At the rev-vdW-DF2 level, the band of the symmetric C-H stretch of CH3 bonded to N (6 modes per cell) at the reacting site after the step Mg-O-H* + Hf(NMe2)4 → Mg-O-Hf(NMe2)3* + HNMe2 (earlier: MgCp2 binds at O-H and loses Cp as CpH, then H2O replaces the grafted group's Cp with OH, releasing CpH) on α-cristobalite SiO2(101) with 4.9 single silanols per nm² (1.6 nm² cell) (remark: such values missed their lab check in r2SCAN+rVV10; the product may have lower forms) shows an intensity-weighted mean harmonic frequency of 2862 cm⁻¹.

At the ωB97M-V//ωB97X-D3(BJ) level, the gas-phase dissociative electron attachment e⁻ + CoCp(PF3) → Co(PF3) + Cp⁻ (remark: not checked against measurements; spin-contaminated) shows a thermodynamic threshold (T = 0 K) of 2.22 eV.

According to RPBE on rescaled r2SCAN geometries, an unsupported nanowire of diameter 0.42 nm with its axis along [001], made of ZrSi2 in Cmcm, #63 (3 atoms/cell, cell formula ZrSi2, competing magnetic solution, m_max = 0.45 μ_B, Σm_i = 0.47 μ_B) (remark: not checked against measurements; another spin state competes) has an area-normalized axial ballistic conductance of the wire at 300 K of 0.998 ×10¹⁵ S/m².

According to HSE06, the Va_{Ga}-Ca_{Ga} complex in β-Ga2O3 in C2/m, #12 (first Ga site 4-coordinate by O, mean 1.84 Å, second Ga site 6-coordinate by O, mean 2.00 Å, spin-only moments 1 μB (charge -1) and 0 μB (charge -2)) (remark: one charge is never the lowest (negative U); such energies were too low in their lab check) has an E_abs for electron photoemission to the conduction band from q = -2 (vertical) of 3.30 eV.